Calculated properties

Within HSE06 on r²SCAN geometries, an In atom (neighbours O at 2.09, 2.16 and 2.17 Å; nearest metal Zn at 3.15 Å; 2.15 Å from the defect) with the most spin in its sphere at an O vacancy holding one H (charge 0; as H on metal; the missing O was bonded to 2 Ga and 1 Zn; nearest metals Zn at 2.1 Å, In at 2.1 Å, In at 2.5 Å, Ga at 3.2 Å and Ga at 3.6 Å) in amorphous mixed oxide of indium, gallium and zinc in the atomic proportions 2:3:1 (remark: a learned potential made the glass; this form is never the stable one in HSE06) is found to have an atomic s spin population ρ_s in the PAW sphere of 0.214 electrons, a n_p↑ − n_p↓ within the atomic PAW sphere of 0.083 electrons and a d-orbital spin population in the atom's PAW sphere of -0.001 electrons.
An In atom (neighbours O at 2.08, 2.12, 2.14 and 2.29 Å; nearest metal Ga at 2.99 Å; 1.94 Å from the defect) with the most spin in its sphere at an O vacancy (charge +1; the missing O was bonded to 3 In and 1 Zn; nearest metals In at 1.9 Å, In at 2.1 Å, In at 2.7 Å, Zn at 2.7 Å and In at 3.6 Å) in amorphous In-Ga-Zn oxide (In:Ga:Zn = 5:1:3) was studied in LAK on r²SCAN geometries (remark: a learned potential made the glass; it may ionize in a larger cell; this form is never the stable one in HSE06), where its atomic s spin population ρ_s in the PAW sphere equals 0.084 electrons, its n_p↑ − n_p↓ within the atomic PAW sphere equals 0.077 electrons and its d-orbital spin population in the atom's PAW sphere equals 0.005 electrons.
A Zn atom (neighbours O at 1.84, 1.85 and 1.93 Å; nearest metal Zn at 2.78 Å; 4.46 Å from the defect) at an O vacancy (charge +1; the missing O was bonded to 5 Zn; nearest metals Zn at 2.2 Å, Zn at 2.2 Å, Zn at 2.3 Å, Zn at 2.4 Å and Zn at 2.7 Å) in amorphous Ga-Zn oxide (Ga:Zn = 1:5) was studied in HSE06 on r²SCAN geometries (remark: a learned potential made the glass; it may ionize in a larger cell; this form is never the stable one in HSE06), where its atomic s spin population ρ_s in the PAW sphere equals 0.003 electrons, its n_p↑ − n_p↓ within the atomic PAW sphere equals 0.003 electrons and its d-orbital spin population in the atom's PAW sphere equals 0.002 electrons.
Within HSE06 on r²SCAN geometries, an In atom (neighbours O at 2.08, 2.12, 2.23 and 2.41 Å; nearest metal Zn at 2.94 Å; 1.69 Å from the defect) with the most spin in its sphere at an O vacancy (charge +1; the missing O was bonded to 1 In and 3 Zn; nearest metals In at 1.7 Å, Zn at 2.2 Å, Zn at 2.4 Å, Zn at 2.9 Å and Zn at 3.3 Å) in amorphous In-Zn oxide (In:Zn = 1:1) (remark: a learned potential made the glass; it may ionize in a larger cell; this form is never the stable one in HSE06) is found to have an atomic s spin population ρ_s in the PAW sphere of 0.138 electrons, a n_p↑ − n_p↓ within the atomic PAW sphere of 0.074 electrons and a d-orbital spin population in the atom's PAW sphere of 0.004 electrons.
Within HSE06 on r²SCAN geometries, an O atom (neighbours Zn at 1.98 Å (which has 4 O), In at 2.13 Å (4 O), In at 2.26 Å (6 O), In at 2.34 Å (5 O); 2.13 Å from the defect) at an O vacancy holding one H (charge 0; as H on metal; the missing O was bonded to 1 In, 1 Ga and 2 Zn; nearest metals Zn at 1.9 Å, Ga at 2.0 Å, In at 2.1 Å, Zn at 2.3 Å and Zn at 3.4 Å) in amorphous mixed oxide of indium, gallium and zinc in the atomic proportions 1:1:2 (remark: a learned potential made the glass; it may ionize in a larger cell; this form is never the stable one in HSE06) is found to have an atomic s spin population ρ_s in the PAW sphere of 0.008 electrons and a n_p↑ − n_p↓ within the atomic PAW sphere of 0.062 electrons.
Within LAK on r²SCAN geometries, an In atom (neighbours O at 2.08, 2.12, 2.16, 2.17, 2.27 and 2.58 Å; nearest metal Ga at 2.99 Å; 4.58 Å from the defect) at an O vacancy holding one H (charge 0; as H on metal; the missing O was bonded to 1 In, 1 Ga and 1 Zn; nearest metals Zn at 1.8 Å, In at 2.4 Å, Ga at 2.8 Å, In at 3.2 Å and Zn at 3.4 Å) in low-density a-InGaZnO4 model with ρ = 5.53 g·cm⁻³ (remark: a learned potential made the glass; it may ionize in a larger cell; this form is never the stable one in HSE06) is found to have an atomic s spin population ρ_s in the PAW sphere of 0.002 electrons, a n_p↑ − n_p↓ within the atomic PAW sphere of 0.000 electrons and a d-orbital spin population in the atom's PAW sphere of 0.000 electrons.
Within r²SCAN, an In atom (neighbours O at 2.14, 2.15, 2.16, 2.18, 2.39 and 2.46 Å; H at 2.13 Å; nearest metal Zn at 2.99 Å; 2.13 Å from the defect) at interstitial H (charge 0; as H on metal; nearest metals Zn at 1.7 Å, Zn at 1.9 Å, In at 2.1 Å, In at 2.7 Å and Zn at 3.1 Å) in amorphous In-Zn mixed oxide with a molar In-to-Zn ratio of 1:3 (remark: a learned potential made the glass; the structure isn't a minimum in HSE06; this form is never the stable one in HSE06) is found to have an atomic s spin population ρ_s in the PAW sphere of -0.004 electrons, a n_p↑ − n_p↓ within the atomic PAW sphere of 0.003 electrons and a d-orbital spin population in the atom's PAW sphere of 0.008 electrons.
Within r²SCAN, a Zn atom (neighbours O at 1.95, 1.96, 2.03 and 2.46 Å; nearest metal Zn at 3.01 Å; 2.07 Å from the defect) at an O vacancy holding one H (charge 0; as H on metal; the missing O was bonded to 2 Ga and 2 Zn; nearest metals Ga at 1.9 Å, Zn at 2.1 Å, Ga at 2.1 Å, Zn at 3.2 Å and Ga at 3.2 Å) in amorphous Ga-Zn mixed oxide with a molar Ga-to-Zn ratio of 2:1 (remark: a learned potential made the glass; this form is never the stable one in HSE06) is found to have an atomic s spin population ρ_s in the PAW sphere of 0.012 electrons, a n_p↑ − n_p↓ within the atomic PAW sphere of 0.012 electrons and a d-orbital spin population in the atom's PAW sphere of 0.006 electrons.
Within LAK on r²SCAN geometries, a Zn atom (neighbours O at 1.91, 1.95, 1.97 and 2.06 Å; H at 1.76 Å; nearest metal Ga at 3.08 Å; 1.76 Å from the defect) at interstitial H (charge 0; as H on metal; nearest metals Zn at 1.7 Å, Zn at 1.8 Å, Ga at 3.1 Å, Ga at 3.2 Å and Zn at 3.7 Å) in amorphous mixed oxide of indium, gallium and zinc in the atomic proportions 1:1:4 (remark: a learned potential made the glass; the structure isn't a minimum in HSE06; this form is never the stable one in HSE06) is found to have an atomic s spin population ρ_s in the PAW sphere of -0.015 electrons, a n_p↑ − n_p↓ within the atomic PAW sphere of -0.010 electrons and a d-orbital spin population in the atom's PAW sphere of 0.102 electrons.
A Ga atom (neighbours O at 1.80, 1.85, 1.85 and 1.88 Å; nearest metal In at 3.03 Å; 2.51 Å from the defect) at interstitial H (charge 0; as H on metal; nearest metals Zn at 1.6 Å, Ga at 2.5 Å, Zn at 2.8 Å, Ga at 3.0 Å and In at 3.2 Å) in amorphous mixed oxide of indium, gallium and zinc in the atomic proportions 1:3:2 was studied in r²SCAN (remark: a learned potential made the glass; the structure isn't a minimum in HSE06; this form is never the stable one in HSE06), where its atomic s spin population ρ_s in the PAW sphere equals -0.001 electrons, its n_p↑ − n_p↓ within the atomic PAW sphere equals -0.002 electrons and its d-orbital spin population in the atom's PAW sphere equals 0.000 electrons.
An In atom (neighbours O at 2.07, 2.10, 2.20, 2.26 and 2.31 Å; nearest metal Zn at 3.18 Å; 5.22 Å from the defect) at an O vacancy (charge +1; the missing O was bonded to 1 Ga and 3 Zn; nearest metals Ga at 1.8 Å, Zn at 1.9 Å, Zn at 2.4 Å, Zn at 2.4 Å and Zn at 3.3 Å) in amorphous In-Ga-Zn oxide (In:Ga:Zn = 2:1:3) was studied in HSE06 on r²SCAN geometries (remark: a learned potential made the glass; it may ionize in a larger cell; this form is never the stable one in HSE06), where its atomic s spin population ρ_s in the PAW sphere equals 0.002 electrons, its n_p↑ − n_p↓ within the atomic PAW sphere equals 0.001 electrons and its d-orbital spin population in the atom's PAW sphere equals 0.000 electrons.
An In atom (neighbours O at 2.08, 2.13, 2.13, 2.17, 2.34 and 2.50 Å; nearest metal Ga at 2.88 Å; 5.6 Å from the defect) at an O vacancy (charge +1; the missing O was bonded to 1 In, 1 Ga and 1 Zn; nearest metals In at 2.1 Å, Zn at 2.2 Å, Ga at 2.5 Å, Zn at 3.4 Å and Zn at 3.5 Å) in amorphous In-Ga-Zn oxide (In:Ga:Zn = 2:1:2) was studied in r²SCAN (remark: a learned potential made the glass; it may ionize in a larger cell; this form is never the stable one in HSE06), where its atomic s spin population ρ_s in the PAW sphere equals 0.003 electrons, its n_p↑ − n_p↓ within the atomic PAW sphere equals 0.002 electrons and its d-orbital spin population in the atom's PAW sphere equals 0.001 electrons.
An In atom (neighbours O at 2.13, 2.14, 2.15, 2.15, 2.27 and 2.36 Å; nearest metal Zn at 3.08 Å; 6.1 Å from the defect) at an O vacancy holding one H (charge 0; as H on metal; the missing O was bonded to 4 Zn; nearest metals Zn at 1.7 Å, Zn at 1.8 Å, Zn at 2.3 Å, Zn at 3.2 Å and Zn at 3.4 Å) in amorphous In-Zn mixed oxide with a molar In-to-Zn ratio of 1:2 was studied in LAK on r²SCAN geometries (remark: a learned potential made the glass; this form is never the stable one in HSE06), where its atomic s spin population ρ_s in the PAW sphere equals 0.001 electrons, its n_p↑ − n_p↓ within the atomic PAW sphere equals 0.000 electrons and its d-orbital spin population in the atom's PAW sphere equals 0.000 electrons.
An O atom (neighbours Ga at 1.83 Å (which has 4 O), Ga at 1.89 Å (3 O), Ga at 1.94 Å (5 O); 2.97 Å from the defect) at an O vacancy (charge +1; the missing O was bonded to 3 Ga; nearest metals Ga at 1.8 Å, Ga at 1.9 Å, Ga at 2.5 Å, Zn at 3.1 Å and Ga at 3.4 Å) in amorphous Ga-Zn mixed oxide with a molar Ga-to-Zn ratio of 5:1 was studied in HSE06 on r²SCAN geometries (remark: a learned potential made the glass; this form is never the stable one in HSE06), where its atomic s spin population ρ_s in the PAW sphere equals 0.008 electrons and its n_p↑ − n_p↓ within the atomic PAW sphere equals 0.046 electrons.
Within r²SCAN, an In atom (neighbours O at 2.05, 2.13, 2.17, 2.26 and 2.29 Å; nearest metal Zn at 3.09 Å; 4.66 Å from the defect) at an O vacancy (charge +1; the missing O was bonded to 3 In and 1 Ga; nearest metals In at 1.9 Å, In at 2.3 Å, In at 2.5 Å, Ga at 2.8 Å and In at 3.8 Å) in amorphous In-Ga-Zn oxide (In:Ga:Zn = 3:2:1) (remark: a learned potential made the glass; it may ionize in a larger cell; this form is never the stable one in HSE06) is found to have an atomic s spin population ρ_s in the PAW sphere of 0.009 electrons, a n_p↑ − n_p↓ within the atomic PAW sphere of 0.003 electrons and a d-orbital spin population in the atom's PAW sphere of 0.000 electrons.
Within LAK on r²SCAN geometries, an In atom (neighbours O at 2.03, 2.05, 2.17, 2.19 and 2.43 Å; H at 2.31 Å; nearest metal Zn at 2.91 Å; 2.31 Å from the defect) at interstitial H (charge 0; as H on metal; nearest metals Zn at 1.8 Å, In at 2.3 Å, In at 2.8 Å, Zn at 3.0 Å and Ga at 3.1 Å) in amorphous mixed oxide of indium, gallium and zinc in the atomic proportions 3:1:2 (remark: a learned potential made the glass; the structure isn't a minimum in HSE06; this form is never the stable one in HSE06) is found to have an atomic s spin population ρ_s in the PAW sphere of -0.005 electrons, a n_p↑ − n_p↓ within the atomic PAW sphere of -0.002 electrons and a d-orbital spin population in the atom's PAW sphere of 0.006 electrons.
Within HSE06 on r²SCAN geometries, a Zn atom (neighbours O at 1.94, 1.95, 1.96 and 2.21 Å; H at 1.78 Å; nearest metal Zn at 2.96 Å; 1.78 Å from the defect) at interstitial H (charge 0; as H on metal; nearest metals Zn at 1.8 Å, Zn at 1.8 Å, In at 2.1 Å, Zn at 2.9 Å and In at 3.5 Å) in amorphous mixed oxide of indium, gallium and zinc in the atomic proportions 5:1:6 (remark: a learned potential made the glass; the structure isn't a minimum in HSE06; this form is never the stable one in HSE06) is found to have an atomic s spin population ρ_s in the PAW sphere of -0.007 electrons, a n_p↑ − n_p↓ within the atomic PAW sphere of 0.004 electrons and a d-orbital spin population in the atom's PAW sphere of 0.042 electrons.
A Ga atom (neighbours O at 1.87, 1.93 and 1.96 Å; nearest metal Ga at 3.16 Å; 1.71 Å from the defect) with the most spin in its sphere at an O vacancy (charge +1; the missing O was bonded to 3 Ga; nearest metals Ga at 1.7 Å, Ga at 2.5 Å, Ga at 2.6 Å, Ga at 3.6 Å and Ga at 3.6 Å) in Ga2O3 in the amorphous phase was studied in LAK on r²SCAN geometries (remark: a learned potential made the glass; this form is never the stable one in HSE06), where its atomic s spin population ρ_s in the PAW sphere equals 0.222 electrons, its n_p↑ − n_p↓ within the atomic PAW sphere equals 0.121 electrons and its d-orbital spin population in the atom's PAW sphere equals -0.001 electrons.
An In atom (neighbours O at 2.16, 2.16, 2.16, 2.18, 2.25 and 2.38 Å; nearest metal Zn at 3.08 Å; 6.13 Å from the defect) at an O vacancy (charge +1; the missing O was bonded to 1 In, 1 Ga and 1 Zn; nearest metals Ga at 1.9 Å, Zn at 2.0 Å, In at 2.6 Å, In at 3.1 Å and Ga at 3.4 Å) in amorphous mixed oxide of indium, gallium and zinc in the atomic proportions 1:2:1 was studied in r²SCAN (remark: a learned potential made the glass; this form is never the stable one in HSE06), where its atomic s spin population ρ_s in the PAW sphere equals 0.002 electrons, its n_p↑ − n_p↓ within the atomic PAW sphere equals 0.001 electrons and its d-orbital spin population in the atom's PAW sphere equals 0.001 electrons.
Within r²SCAN, an O atom (neighbours In at 2.05 Å (which has 3 O), In at 2.08 Å (6 O), In at 2.15 Å (5 O); 4.97 Å from the defect) at an O vacancy holding one H (charge 0; as H on metal; the missing O was bonded to 3 In; nearest metals In at 2.1 Å, In at 2.1 Å, In at 3.1 Å, In at 3.7 Å and Ga at 3.7 Å) in amorphous mixed oxide of indium, gallium and zinc in the atomic proportions 10:1:1 (remark: a learned potential made the glass; it may ionize in a larger cell; this form is never the stable one in HSE06) is found to have an atomic s spin population ρ_s in the PAW sphere of 0.007 electrons and a n_p↑ − n_p↓ within the atomic PAW sphere of 0.035 electrons.
An O atom (neighbours Ga at 1.85 Å (which has 4 O), Ga at 2.16 Å (5 O), In at 2.18 Å (4 O), Ga at 2.33 Å (6 O); 2.43 Å from the defect) at an O vacancy holding one H (charge 0; as H on metal; the missing O was bonded to 3 Ga; nearest metals Ga at 1.8 Å, Ga at 2.1 Å, Ga at 2.3 Å, Ga at 3.2 Å and Ga at 3.3 Å) in amorphous In-Ga mixed oxide with a molar In-to-Ga ratio of 1:5 was studied in LAK on r²SCAN geometries (remark: a learned potential made the glass; it may ionize in a larger cell; this form is never the stable one in HSE06), where its atomic s spin population ρ_s in the PAW sphere equals 0.008 electrons and its n_p↑ − n_p↓ within the atomic PAW sphere equals 0.074 electrons.
Within r²SCAN, a Zn atom (neighbours O at 1.91, 2.00, 2.06 and 2.09 Å; nearest metal Zn at 2.66 Å; 4.35 Å from the defect) at an O vacancy (charge +1; the missing O was bonded to 2 Ga and 2 Zn; nearest metals Ga at 1.7 Å, Zn at 2.0 Å, Ga at 2.5 Å, Zn at 2.7 Å and Zn at 2.9 Å) in amorphous Ga-Zn mixed oxide with a molar Ga-to-Zn ratio of 1:1 (remark: a learned potential made the glass; this form is never the stable one in HSE06) is found to have an atomic s spin population ρ_s in the PAW sphere of 0.002 electrons, a n_p↑ − n_p↓ within the atomic PAW sphere of 0.001 electrons and a d-orbital spin population in the atom's PAW sphere of 0.000 electrons.
A Zn atom (neighbours O at 1.93, 1.93, 2.02 and 2.06 Å; nearest metal Ga at 2.85 Å; 5.6 Å from the defect) at an O vacancy (charge +1; the missing O was bonded to 1 Ga and 3 Zn; nearest metals Ga at 1.6 Å, Zn at 2.3 Å, Zn at 2.4 Å, Zn at 2.5 Å and Ga at 3.5 Å) in amorphous Ga-Zn mixed oxide with a molar Ga-to-Zn ratio of 1:2 was studied in HSE06 on r²SCAN geometries (remark: a learned potential made the glass; this form is never the stable one in HSE06), where its atomic s spin population ρ_s in the PAW sphere equals 0.002 electrons, its n_p↑ − n_p↓ within the atomic PAW sphere equals 0.002 electrons and its d-orbital spin population in the atom's PAW sphere equals 0.001 electrons.
Within LAK on r²SCAN geometries, an In atom (neighbours O at 2.09, 2.11, 2.15 and 2.21 Å; nearest metal In at 3.15 Å; 2.01 Å from the defect) with the most spin in its sphere at an O vacancy holding one H (charge 0; as H on metal; the missing O was bonded to 2 In, 1 Ga and 1 Zn; nearest metals In at 2.0 Å, In at 2.1 Å, In at 2.5 Å, Zn at 2.6 Å and Ga at 3.2 Å) in amorphous mixed oxide of indium, gallium and zinc in the atomic proportions 3:1:1 (remark: a learned potential made the glass; this form is never the stable one in HSE06) is found to have an atomic s spin population ρ_s in the PAW sphere of 0.085 electrons, a n_p↑ − n_p↓ within the atomic PAW sphere of 0.070 electrons and a d-orbital spin population in the atom's PAW sphere of 0.007 electrons.
Within r²SCAN, an O atom (neighbours Ga at 1.86 Å (which has 4 O), Zn at 2.05 Å (4 O), Zn at 2.10 Å (5 O), Ga at 2.14 Å (5 O); 5.52 Å from the defect) at an O vacancy holding one H (charge 0; as H on metal; the missing O was bonded to 2 Ga; nearest metals Ga at 1.8 Å, Ga at 2.5 Å, Zn at 2.7 Å, Ga at 2.8 Å and Zn at 3.0 Å) in amorphous mixed oxide of indium, gallium and zinc in the atomic proportions 1:4:1 (remark: a learned potential made the glass; this form is never the stable one in HSE06) is found to have an atomic s spin population ρ_s in the PAW sphere of 0.007 electrons and a n_p↑ − n_p↓ within the atomic PAW sphere of 0.070 electrons.
An O atom (neighbours Ga at 1.85 Å (which has 4 O), Zn at 2.02 Å (4 O), In at 2.23 Å (5 O); 2.41 Å from the defect) at an O vacancy (charge +1; the missing O was bonded to 1 In, 2 Ga and 1 Zn; nearest metals Ga at 1.7 Å, Zn at 1.9 Å, In at 2.5 Å, Ga at 2.7 Å and Ga at 3.0 Å) in amorphous mixed oxide of indium, gallium and zinc in the atomic proportions 1:3:6 was studied in HSE06 on r²SCAN geometries (remark: a learned potential made the glass; it may ionize in a larger cell; this form is never the stable one in HSE06), where its atomic s spin population ρ_s in the PAW sphere equals 0.007 electrons and its n_p↑ − n_p↓ within the atomic PAW sphere equals 0.016 electrons.
A Ga atom (neighbours O at 1.80, 1.91, 2.02, 2.03 and 2.04 Å; nearest metal Ga at 2.82 Å; 3.0 Å from the defect) at interstitial H (charge 0; as H on metal; nearest metals Zn at 2.0 Å, Zn at 2.1 Å, Ga at 2.8 Å, Zn at 2.9 Å and Ga at 3.0 Å) in amorphous mixed oxide of indium, gallium and zinc in the atomic proportions 2:2:1 was studied in HSE06 on r²SCAN geometries (remark: a learned potential made the glass; this form is never the stable one in HSE06), where its atomic s spin population ρ_s in the PAW sphere equals -0.001 electrons, its n_p↑ − n_p↓ within the atomic PAW sphere equals -0.001 electrons and its d-orbital spin population in the atom's PAW sphere equals 0.000 electrons.